{"compound": "Ti2V2GeSi", "space_group": "P4mm", "method": "LAK", "remark": "doubtful: it includes the strain energy of another functional's geometry", "enthalpy of formation [eV atom⁻¹]": -0.62}
{"compound": "PdGa5", "space_group": "P-62m", "method": "DFT-PBEsol", "ħω_p (directional average) [eV]": 7.345, "ab-plane unscreened plasma frequency [eV]": 7.779, "ωp ∥ c [eV]": 6.388, "orientation-averaged ρλ product [10⁻¹⁶ Ω m²]": 9.698, "ρ0λ within the basal plane [10⁻¹⁶ Ω m²]": 8.981, "ρ0 × λ (∥ c) [10⁻¹⁶ Ω m²]": 11.54}
{"compound": "orthorhombic Zn3CdRh2", "space_group": "Cmmm, no. 65", "method": "optB88-vdW", "remark": "doubtful: it includes the strain energy of another functional's geometry", "enthalpy of formation [eV atom⁻¹]": -0.24}
{"compound": "Ni2AuSn2", "space_group": "P3m1", "system": "at 3 GPa", "method": "HSE12", "average volume per atom [Å³ per atom]": 16.3}
{"compound": "tetragonal TiSi4C5", "space_group": "I-4, no. 82", "method": "PBEsol+DMFT", "largest long-lived d-shell local moment in the paramagnetic state [μ_B]": 0.000, "max. instantaneous d moment [μ_B]": 1.407}
{"compound": "orthorhombic Al2PtIr", "space_group": "Cmme, no. 67", "method": "DFT-PBEsol", "enthalpy of formation [eV atom⁻¹]": -0.84}
{"compound": "cubic Cd3BeS4", "space_group": "P-43m, no. 215", "method": "BLYP+D3(BJ)", "lowest zone-center optical phonon frequency (negative if imaginary) [cm-1]": 50.97, "average ε∞": 5.977, "zero-frequency electronic refractive index (directional average)": 2.445, "extraordinary minus ordinary refractive index": 0.000}
{"compound": "trigonal LaAg2As2", "space_group": "P-3m1, no. 164", "method": "DFT (LDA)", "average volume per atom [Å³ per atom]": 21.8}